Computed values

According to ωB97M-V//PBE0-D3(BJ), gaseous IrBr (remark: spin-orbit coupling is treated only roughly) has a ground-state spin multiplicity (2S+1) of 3.
According to scalar-relativistic r²SCAN, a free pair of neutral bromine atoms (lowest electronic state found, unrestricted calculation) has a twice the total spin projection (2S_z) at 1.4 Å of 0.00, a twice the total spin projection (2S_z) at 1.5 Å of 0.00, a twice the total spin projection (2S_z) at 1.6 Å of 0.00, a twice the total spin projection (2S_z) at 1.8 Å of 0.00, a twice the total spin projection (2S_z) at 2 Å of 0.00 and a twice the total spin projection (2S_z) at 2.2 Å of 0.00.
According to DFT-HSE06, the C interstitial near the SiO₂/4H-SiC(11-20) interface (0.9 Å into the amorphous SiO2 from interface 1, bonded to 1 C + 1 O at charge +2, bonded to 1 O at charge -2) (remark: one site in one model; the defect moves or rebonds away from this site) has an integrated spin density in charge state 0 of 0.00 μB, a distance from the C atom to its nearest bonded neighbor, O, in the 0 charge state of 1.193 angstrom and a net atomic charge on the C atom from IAO population analysis, charge state 0 of 0.56 e.
According to DD-PBE0, Cl_i in amorphous InGaZnO₄ with a low mass density of 5.24 g/cm³ (site with chloride when q = -1, Cl–Zn bond lengths 2.37 and 2.53 Å, n-type limit with EF at the CBM, vs. 1/2 Cl₂) (remark: a learned potential made the glass; not checked against measurements; one site in one model) has a formation energy at charge -1 of -2.57 eV.
According to DFT-r2SCAN, a Na substitutional on Ti in tetragonal BaTiO₃ [P4mm] (remark: the perfect host is probably unstable at 0 K; this charge state isn't settled) has a nearest-neighbour Na–O distance, charge state 0 of 2.05 angstrom, a Na off-site displacement, q = 0 of 0.44 angstrom, a nearest-neighbour Na–O distance, charge state -2 of 2.18 angstrom and a Na off-site displacement, q = -2 of 0.11 angstrom.
According to RPBE//r²SCAN+rVV10, the reaction O-H* + O-Hf(NEt2)3* → (O)2Hf(NEt2)2* + HNEt2 (later ligand exchange; following O-H* + Hf(NEt2)4 → O-Hf(NEt2)3* + HNEt2; the grafted Hf is bonded to one O of the surface) on a-SiO₂ with 4.1 OH/nm² (1.45 nm² supercell) (remark: not checked against measurements; may be largely strain; one patch of a glass that a learned potential made) has an energy change of reaction, final state = separated products of -0.70 eV, a pre-desorption reaction energy (to adsorbed products) of -0.07 eV and a desorption energy of the gas-phase product of -0.62 eV.
According to HSE06-D3(BJ)//r²SCAN+rVV10, the reaction H2O(g) → OH* + H* (dissociative adsorption; OH goes to the Si adatom and H to the Si rest atom) at an adatom and the nearest rest atom (bare Si and bare Si) on clean Si(111)-2×2 with adatoms (cell area 1.54 nm²) (remark: r2SCAN+rVV10 missed its lab check on barriers) has an E(TS) − E(adsorbed reactants) of 0.19 eV, a barrier height measured from the separated reactants of -0.19 eV and a reverse barrier of 2.33 eV.
According to DFT-HSE06, V_O near the interface of Al₂O₃ with cation-terminated In₀.₅Ga₀.₅As(001) (4.5 Å into the amorphous Al2O3 from interface 2, the lower cation-terminated (001) face of In0.5Ga0.5As against Al2O3, at a site bonded to 3 Al) (remark: one site in one model; one charge is only metastable; a lower structure may be missing; this method missed its lab check; includes rebonding) has a defect transition level above the valence band of In₀.₅Ga₀.₅As for charge +1 → +2, without lattice relaxation after the transition of 0.05 eV, an E_relax after vertical transition (+1 → +2) of 1.95 eV and a configuration coordinate displacement ΔQ for the +2/+1 transition of 5.6 amu^½ Å.
At the ωB97X-D3(BJ) level, the transition state of the gas-phase reaction Ru(C2H5)Cp(CO)2 + HOSiH2OSiH2OH → Ru(OSiH2OSiH2OH)Cp(CO)2 + C2H6 (singlet path, step 1 of 2; second reactant: a molecular model of a pair of neighbouring silanols; surface modeled: silica) shows a Ru–C distance (bond broken in the reaction) of 2.36 angstrom, a Mayer bond index of the Ru-C bond that the reaction cleaves of 0.52, a H–O distance (bond broken in the reaction) of 1.49 angstrom, a Mayer bond index of the H-O bond that the reaction cleaves of 0.21, a Ru–O separation for the bond created by the reaction of 3.02 angstrom and a Ru-O MBO (bond formed on reaction) of 0.02.
According to r²SCAN+rVV10, an inhibitor layer of butylamine (bound by BuNH2 → C4H10N* + ½ H2) on clean TiN (100) facet (surface cell area 1.78 nm², 0.6 molecules nm⁻²) has a surface work function of 2.78 eV.
According to HSE06-D3//r²SCAN+rVV10, NH3 adsorbed on AlN(10-10), with one OH on each top Al and one H on each top N (coverage 1.08 per nm², intact) (remark: not checked against measurements; the surface is metastable, as it has a lower form) has an E_ads (negative for stable adsorption) of -0.49 eV.
At the LAK on r²SCAN geometries level, an O atom (neighbours Ga at 1.89 Å (which has 4 O), Zn at 1.97 Å (3 O), Zn at 2.09 Å (5 O), In at 2.16 Å (5 O); 2.58 Å from the defect) at an O vacancy (charge +2; the missing O was bonded to 2 In and 2 Zn; nearest metals In at 2.2 Å, In at 2.3 Å, Zn at 2.4 Å, Zn at 2.8 Å and Zn at 3.0 Å) in amorphous multicomponent oxide with In, Ga and Zn cations in a mole ratio of 3:1:1 (remark: such values missed their lab check; a learned potential made the glass) shows a ¹⁷O quadrupole coupling constant (C_Q) of 2.41 MHz and a quadrupolar asymmetry parameter ηQ of 0.27.
According to ωB97M-V/C-PCM//B3LYP-D4, the aqueous cleavage of the Ge-S bond of Ge(OH)3-SGeH3 (a cluster model of sulfur-passivated germanium) by H2O2 (keeping its O-O bond) (3 additional explicit H₂O, etchant at 1 mol L⁻¹, associative reaction path) (remark: this method missed its lab check) has a G_rel of the product complex (25 °C, reference: infinitely separated reactants) of 49.7 kJ/mol.
According to rev-vdW-DF2, CNH_ads → NH_ads + C_ads on TiSi₂(131) (C54 structure, Si/Ti termination, a < b < c) has a C-N bond length in the transition state (breaking bond) of 2.17 angstrom, a TS imaginary mode frequency with a frozen slab (absolute value) of 437 cm-1, a net Bader charge of the adsorbate at the transition state of -2.70 e and a ZPE difference between transition state and initial state of -0.09 eV.
At the transition-state theory on rev-vdW-DF2//r²SCAN+rVV10 level, the reaction Hf(NO3)4 → HfN4O12* (with its ring open) at a full inhibitor layer of acetylacetone (enol) (bound by Hacac → C5H7O2* + ½ H2; 2.5 per nm²) on bare (0001) face of ruthenium (A = 1.57 nm², P = 10 Pa) (remark: not checked against measurements; from a constrained structure, not a true saddle; the adsorbed precursor is ionized, so this holds only at about one per cell; the inhibitors move aside, over an unknown barrier; the rate leaves out the wait in a deeper state, so may be far too fast; the top may be a constrained point on the way into the layer; with estimated vibrations) shows a log10 of the net turnover frequency in s⁻¹ at 150 °C, neglecting competing reactions of -2.5, a log10 of the net turnover frequency in s⁻¹ at 250 °C, neglecting competing reactions of -2.4 and a log10 of the net turnover frequency in s⁻¹ at 350 °C, neglecting competing reactions of -2.3.
According to rev-vdW-DF2 on r²SCAN+rVV10 geometries, individual Hf atom on free-standing graphene with a pore-6 defect (six atoms of one ring removed) and 6 N substitutionals on the rim sites (remark: the same calculation in r2SCAN+rVV10 missed its lab check) has an E_bind at the most favourable binding site, free-atom reference, positive when bound of 8.09 eV and a ΔE at the most stable site, relative to an adatom on the defect-free sheet of -6.48 eV.